DFT results

According to DFT-PBEsol, Bi-site Sn in Pd6BBi2 [Fm-3m] (on 1 of 8 sublattice sites) (remark: doubtful) has a substitution energy of -0.9 eV.

At the DFT-HSE06 level, P-site Te (6-fold site) in CsRbAuP [Amm2] (on 1 of 8 sublattice sites) (remark: doubtful: it includes the strain energy of another functional's geometry) shows a substitution energy of 0.1 eV.

According to DFT (LDA), In substituting for Si (site 1 of 2) in TiMo2Si2C5 [P3m1] (1 in 8) (remark: doubtful: it includes the strain energy of another functional's geometry) has a substitution energy of 2.8 eV.

According to r2SCAN+rVV10, Se-site As (site 4 of 5) in Zr2Pt3Se10 [P-3m1] (on 1 of 30 sublattice sites) has a substitution energy of 1.8 eV.

According to DFT (LDA), W substituting for Nb in NbSi2 [P3112] (1 in 9) (remark: doubtful: it includes the strain energy of another functional's geometry) has a substitution energy of 0.8 eV.

At the DFT-r2SCAN level, P-site Sb (site 2 of 2) in CaP2N4 [Cc] (on 1 of 8 sublattice sites) shows a substitution energy of 4.2 eV.

At the DFT-HSE06 level, Sc-site As in wolframite-type scandium orthotantalate (on 1 of 4 sublattice sites) shows a substitution energy of 7.9 eV.

According to DFT-HSE06, Bi-site Ag in La2BiO2 [I4/mmm] (on 1 of 5 sublattice sites) has a substitution energy of 1.3 eV.

At the DFT-PBEsol level, Ir-site Pt in Hf3Ir2CuAl3 [P31m] (on 1 of 6 sublattice sites) shows a substitution energy of -0.3 eV.

According to DFT (LDA), Cu-site Pt in AgCuAl6 [Fm-3m] (on 1 of 4 sublattice sites) (remark: doubtful: it includes the strain energy of another functional's geometry) has a substitution energy of -1.7 eV.

At the r2SCAN+rVV10 level, Cd-site Bi (next to 4 Se) in MgCd4S3Se2 [Cm] (on 1 of 12 sublattice sites) shows a substitution energy of 2.3 eV.

At the DFT-PBEsol level, Ge substituting for Ga in Y2IrGa3 [P63/mmc] (1 in 18) shows a substitution energy of 0.3 eV.

At the BEEF-vdW level, Al-site Ge (site 2 of 3) in InAl3P3As [P1] (on 1 of 12 sublattice sites) (remark: doubtful: it includes the strain energy of another functional's geometry) shows a substitution energy of 2.0 eV.

According to DFT-HSE06, Cu substituting for W in WP2 [Cmc21] (1 in 12) has a substitution energy of 2.8 eV.

At the rVV10 level, Fe substituting for Ni in SrNiGe3 [I4mm] (1 in 5) (remark: doubtful: it includes the strain energy of another functional's geometry) shows a substitution energy of 0.8 eV.

According to DFT-HSE06, Cu-site Ni in Rh3CuAl4 [Pmmm] (on 1 of 4 sublattice sites) has a substitution energy of -0.8 eV.

At the HSE06+D3(BJ) level, I substituting for Te in VSiTe [P4/nmm] (1 in 8) shows a substitution energy of 0.3 eV.

According to DFT-HSE06, Se-site Br (site 6 of 8) in HfZrTa2Se8 [Cm] (on 1 of 16 sublattice sites) (remark: doubtful: it includes the strain energy of another functional's geometry) has a substitution energy of -0.2 eV.

According to DFT-r2SCAN, Cl-site Te (site 1 of 2) in CuGaCl2I2 [P1] (on 1 of 12 sublattice sites) has a substitution energy of 2.0 eV.

At the r2SCAN+rVV10+SOC level, Zr-site vanadium in Zr3Mo3N4 [R32] (on 1 of 12 sublattice sites) (remark: doubtful: it includes the strain energy of another functional's geometry) shows a substitution energy of 1.1 eV.

At the BEEF-vdW level, Rh substituting for Mg in MgO [Fm-3m] (1 in 27) (remark: doubtful: it includes the strain energy of another functional's geometry) shows a substitution energy of 5.9 eV.

At the DFT (LDA) level, Ag-site Zn in AgCu7 [Fmmm] (on 1 of 4 sublattice sites) (remark: doubtful: it includes the strain energy of another functional's geometry) shows a substitution energy of -0.9 eV.

According to DFT-PBEsol, Br substituting for O in ilmenite CdSnO3 [R-3] (1 in 24) has a substitution energy of 3.2 eV.

At the DFT (LDA) level, S-site Se in hawleyite (cadmium monosulfide) (on 1 of 16 sublattice sites) shows a substitution energy of 0.6 eV.